Relaxed structures from a DFT study of the reaction P(SiH3)3(g) → P(SiH3)2* + SiH3* (dissociative adsorption; P(SiH3)2 goes to the Ge adatom and SiH3 to the Ge rest atom) at an adatom and the nearest rest atom (bare Ge and bare Ge) on clean Ge(111)-2×2 with adatoms

They can include metastable forms and reference structures, such as a clean host or a free molecule. Learned potentials proposed many of the starting structures, and made any amorphous part.

A slab (Ge99H21PSi3), relaxed in r2SCAN+rVV10 with the first 36 atoms held:
124
Lattice="13.8573 0 0 6.9286 12.0007 0 0 0 32.5" pbc="T T F"
H 0 0 6
H 6.929 0 6
H 3.464 2 6
H 10.393 2 6
H 6.929 4 6
H 13.857 4 6
H 3.464 6 6
H 10.393 6 6
H 6.929 8.001 6
H 13.857 8.001 6
H 10.393 10.001 6
H 17.322 10.001 6
Ge 0 0 7.54
Ge 6.929 0 7.54
Ge 3.464 2 7.54
Ge 10.393 2 7.54
Ge 6.929 4 7.54
Ge 13.857 4 7.54
Ge 3.464 6 7.54
Ge 10.393 6 7.54
Ge 6.929 8.001 7.54
Ge 13.857 8.001 7.54
Ge 10.393 10.001 7.54
Ge 17.322 10.001 7.54
Ge 2.309 0 8.357
Ge 9.238 0 8.357
Ge 5.774 2 8.357
Ge 12.703 2 8.357
Ge 2.309 4 8.357
Ge 9.238 4 8.357
Ge 5.774 6 8.357
Ge 12.703 6 8.357
Ge 9.238 8.001 8.357
Ge 16.167 8.001 8.357
Ge 5.774 10.001 8.357
Ge 12.703 10.001 8.357
Ge 2.304 0.004 10.807
Ge 5.775 1.999 10.759
Ge 12.706 2 10.807
Ge 9.237 4.007 10.807
Ge 16.161 3.994 10.808
Ge 5.782 6.003 10.808
Ge 12.704 5.999 10.76
Ge 9.237 7.998 10.807
Ge 16.167 8.002 10.806
Ge 5.775 9.999 10.761
Ge 12.711 9.997 10.808
Ge 16.167 11.992 10.808
Ge 4.632 0.018 11.59
Ge 8.062 1.998 11.59
Ge 4.632 3.979 11.591
Ge 11.561 4.02 11.6
Ge 14.989 5.999 11.601
Ge 4.632 8.021 11.602
Ge 11.561 7.977 11.601
Ge 8.06 9.999 11.601
Ge 18.49 11.978 11.602
Ge 1.152 1.998 11.657
Ge 8.087 6.002 11.657
Ge 15.016 9.994 11.657
Ge 4.653 0.043 14.039
Ge 8.027 1.993 14.038
Ge 4.652 3.943 14.041
Ge 11.593 4.063 14.05
Ge 14.992 1.994 14.128
Ge 8.099 6.016 14.128
Ge 14.937 5.994 14.05
Ge 11.592 7.924 14.052
Ge 4.663 8.063 14.052
Ge 8.005 9.992 14.051
Ge 15.029 9.974 14.129
Ge 18.522 11.924 14.054
Ge 10.41 1.992 14.51
Ge 17.32 6.003 14.517
Ge 10.39 9.98 14.512
Ge 3.448 1.991 14.94
Ge 6.945 4.012 14.938
Ge 13.873 11.975 14.939
Ge 13.865 3.99 15.002
Ge 10.393 5.992 15.004
Ge 6.933 7.989 15.006
Ge 13.865 7.998 15.004
Ge 17.322 9.994 15.009
Ge 6.938 11.997 15.008
Ge 10.417 1.989 16.904
Ge 17.326 6.013 16.91
Ge 10.391 9.987 16.905
Ge 3.406 1.996 17.433
Ge 6.968 4.05 17.43
Ge 13.901 11.929 17.432
Ge 13.776 4.117 17.501
Ge 10.565 6.009 17.507
Ge 13.798 7.843 17.506
Ge 6.871 8.128 17.507
Ge 17.49 9.98 17.511
Ge 6.846 11.858 17.511
Ge 5.785 1.987 18.001
Ge 9.372 0.093 18.119
Ge 12.603 1.986 18.083
Ge 9.368 3.892 18.097
Ge 16.207 4.15 18.105
Ge 5.632 6.038 18.128
Ge 16.229 7.901 18.089
Ge 9.305 8.085 18.082
Ge 12.56 9.929 18.102
Ge 9.277 11.839 18.121
Ge 12.715 5.984 18.738
Ge 5.786 9.984 18.74
Ge 10.444 1.998 19.619
Ge 17.3 6.026 19.633
Ge 10.388 9.948 19.624
P 5.78 2 20.434
H 7.614 4.475 20.649
H 2.725 2.376 20.654
H 13.887 11.163 20.692
Si 7.026 0.414 21.475
Si 3.773 1.707 21.454
Si 6.524 3.886 21.455
H 3.552 0.252 21.604
H 8.402 0.938 21.612
H 5.369 4.795 21.625
H 6.4 0.246 22.81
H 3.923 2.349 22.784
H 7.023 3.433 22.778

A slab (Ge99H21PSi3, net moment 2 μB), relaxed in r2SCAN+rVV10 with the first 36 atoms held:
124
Lattice="13.8573 0 0 6.9286 12.0007 0 0 0 32.5" pbc="T T F"
H 0 0 6
H 6.929 0 6
H 3.464 2 6
H 10.393 2 6
H 6.929 4 6
H 13.857 4 6
H 3.464 6 6
H 10.393 6 6
H 6.929 8.001 6
H 13.857 8.001 6
H 10.393 10.001 6
H 17.322 10.001 6
Ge 0 0 7.54
Ge 6.929 0 7.54
Ge 3.464 2 7.54
Ge 10.393 2 7.54
Ge 6.929 4 7.54
Ge 13.857 4 7.54
Ge 3.464 6 7.54
Ge 10.393 6 7.54
Ge 6.929 8.001 7.54
Ge 13.857 8.001 7.54
Ge 10.393 10.001 7.54
Ge 17.322 10.001 7.54
Ge 2.309 0 8.357
Ge 9.238 0 8.357
Ge 5.774 2 8.357
Ge 12.703 2 8.357
Ge 2.309 4 8.357
Ge 9.238 4 8.357
Ge 5.774 6 8.357
Ge 12.703 6 8.357
Ge 9.238 8.001 8.357
Ge 16.167 8.001 8.357
Ge 5.774 10.001 8.357
Ge 12.703 10.001 8.357
Ge 2.302 0.008 10.808
Ge 5.773 2.002 10.759
Ge 12.705 2.003 10.808
Ge 9.236 4.01 10.809
Ge 16.159 3.996 10.808
Ge 5.78 6.004 10.809
Ge 12.702 6.004 10.76
Ge 9.235 8 10.807
Ge 16.165 8.005 10.806
Ge 12.708 10 10.807
Ge 19.629 10 10.761
Ge 16.166 11.994 10.807
Ge 4.63 0.021 11.591
Ge 8.06 1.999 11.591
Ge 4.63 3.981 11.591
Ge 11.563 4.023 11.6
Ge 14.987 6.001 11.602
Ge 11.559 7.98 11.599
Ge 18.487 8.022 11.602
Ge 8.057 10.001 11.602
Ge 18.49 11.98 11.6
Ge 15.007 2.002 11.66
Ge 8.085 6.005 11.655
Ge 15.013 9.999 11.657
Ge 4.645 0.054 14.041
Ge 8.019 2.003 14.039
Ge 4.643 3.952 14.039
Ge 11.586 7.934 14.05
Ge 14.984 2.003 14.13
Ge 11.586 4.073 14.051
Ge 8.094 6.026 14.127
Ge 14.928 6.004 14.052
Ge 18.513 8.073 14.053
Ge 7.997 10.002 14.053
Ge 15.023 9.982 14.128
Ge 18.515 11.934 14.051
Ge 10.402 2.003 14.508
Ge 17.312 6.013 14.515
Ge 10.381 9.991 14.51
Ge 3.44 2.002 14.942
Ge 6.936 4.023 14.936
Ge 13.866 11.983 14.938
Ge 13.857 0.006 15.01
Ge 13.858 4 15.006
Ge 10.388 6.003 15.004
Ge 6.926 7.997 15.008
Ge 13.857 8.008 15.006
Ge 17.316 10.005 15.009
Ge 10.402 2.01 16.901
Ge 17.313 6.031 16.906
Ge 10.374 10.009 16.903
Ge 3.393 2.013 17.436
Ge 6.956 4.069 17.429
Ge 13.886 11.949 17.433
Ge 13.76 4.14 17.506
Ge 10.551 6.028 17.507
Ge 13.787 7.864 17.507
Ge 6.853 8.15 17.51
Ge 17.475 9.999 17.512
Ge 20.688 11.878 17.513
Ge 5.772 2.008 17.998
Ge 9.355 0.115 18.117
Ge 12.586 2.009 18.084
Ge 9.356 3.909 18.095
Ge 16.191 4.17 18.102
Ge 5.617 6.059 18.128
Ge 16.219 7.914 18.091
Ge 9.288 8.106 18.079
Ge 12.544 9.952 18.098
Ge 9.264 11.855 18.126
Ge 12.7 6.007 18.74
Ge 19.627 10.005 18.744
Ge 10.426 2.018 19.618
Ge 17.286 6.038 19.638
Ge 10.375 9.964 19.625
P 5.785 2.02 20.432
H 2.724 2.374 20.659
H 7.625 4.492 20.65
H 13.901 11.182 20.666
Si 7.028 0.424 21.464
Si 3.784 1.73 21.463
Si 6.54 3.898 21.46
H 3.573 0.277 21.646
H 8.4 0.949 21.628
H 5.388 4.806 21.649
H 6.38 0.238 22.787
H 3.931 2.397 22.781
H 7.055 3.428 22.771

A slab (Ge99H21PSi3), relaxed in r2SCAN+rVV10 with the first 36 atoms held:
124
Lattice="13.8573 0 0 6.9286 12.0007 0 0 0 32.5" pbc="T T F"
H 0 0 6
H 6.929 0 6
H 3.464 2 6
H 10.393 2 6
H 6.929 4 6
H 13.857 4 6
H 3.464 6 6
H 10.393 6 6
H 6.929 8.001 6
H 13.857 8.001 6
H 10.393 10.001 6
H 17.322 10.001 6
Ge 0 0 7.54
Ge 6.929 0 7.54
Ge 3.464 2 7.54
Ge 10.393 2 7.54
Ge 6.929 4 7.54
Ge 13.857 4 7.54
Ge 3.464 6 7.54
Ge 10.393 6 7.54
Ge 6.929 8.001 7.54
Ge 13.857 8.001 7.54
Ge 10.393 10.001 7.54
Ge 17.322 10.001 7.54
Ge 2.309 0 8.357
Ge 9.238 0 8.357
Ge 5.774 2 8.357
Ge 12.703 2 8.357
Ge 2.309 4 8.357
Ge 9.238 4 8.357
Ge 5.774 6 8.357
Ge 12.703 6 8.357
Ge 9.238 8.001 8.357
Ge 16.167 8.001 8.357
Ge 5.774 10.001 8.357
Ge 12.703 10.001 8.357
Ge 2.302 0.007 10.809
Ge 5.778 2 10.757
Ge 12.7 2 10.806
Ge 9.239 4.005 10.807
Ge 16.16 3.993 10.81
Ge 5.783 6.005 10.809
Ge 12.699 5.995 10.759
Ge 9.234 7.998 10.809
Ge 16.163 8.004 10.808
Ge 12.712 9.997 10.808
Ge 19.628 10.004 10.759
Ge 16.168 11.997 10.807
Ge 4.632 0.018 11.589
Ge 8.058 2 11.592
Ge 4.633 3.98 11.59
Ge 11.562 4.023 11.607
Ge 14.986 5.999 11.599
Ge 11.559 7.977 11.598
Ge 18.487 8.023 11.601
Ge 8.057 10.001 11.602
Ge 18.491 11.975 11.607
Ge 15.002 1.999 11.66
Ge 8.088 5.999 11.66
Ge 15.017 10 11.658
Ge 4.666 0.058 14.043
Ge 8.048 2.001 14.03
Ge 4.666 3.942 14.045
Ge 11.575 4.047 14.048
Ge 18.506 11.95 14.048
Ge 14.976 2 14.132
Ge 8.099 6.015 14.133
Ge 14.915 5.988 14.055
Ge 11.584 7.913 14.053
Ge 18.51 8.088 14.059
Ge 7.988 10.014 14.059
Ge 15.03 9.986 14.13
Ge 17.314 6.008 14.472
Ge 10.389 9.988 14.469
Ge 10.404 1.996 14.587
Ge 3.438 1.999 14.925
Ge 13.885 11.992 14.949
Ge 13.845 0.01 15.03
Ge 6.955 4.007 14.958
Ge 13.845 3.99 15.022
Ge 10.391 5.984 15.018
Ge 6.93 7.992 14.997
Ge 13.86 8.008 14.993
Ge 17.318 10.017 15.025
Ge 10.391 2 16.941
Ge 17.302 6.03 16.873
Ge 10.352 9.994 16.869
Ge 3.415 2.005 17.417
Ge 13.951 11.964 17.446
Ge 7.023 4.038 17.458
Ge 13.699 4.085 17.529
Ge 10.536 5.952 17.523
Ge 13.766 7.839 17.498
Ge 6.837 8.163 17.503
Ge 17.459 10.068 17.536
Ge 20.627 11.925 17.539
Ge 5.785 1.997 18.002
Ge 16.156 4.147 18.039
Ge 16.213 7.949 18.018
Ge 9.284 8.06 18.015
Ge 12.564 9.968 18.023
Ge 5.638 6.031 18.053
Ge 9.226 11.862 18.063
Ge 9.398 3.832 18.247
Ge 9.388 0.181 18.272
Ge 12.49 2.006 18.25
Ge 12.692 5.993 18.748
Ge 19.621 10.009 18.752
Ge 17.292 6.028 19.483
Ge 10.383 9.966 19.48
Ge 10.433 2.027 19.983
P 5.755 1.968 20.436
H 2.678 2.261 20.591
H 7.572 4.454 20.696
H 13.868 11.128 20.666
Si 3.739 1.679 21.441
Si 6.986 0.364 21.474
Si 6.488 3.841 21.491
H 3.548 0.233 21.677
H 8.353 0.895 21.674
H 5.326 4.739 21.664
H 3.842 2.403 22.732
H 6.306 0.165 22.779
H 6.979 3.376 22.812
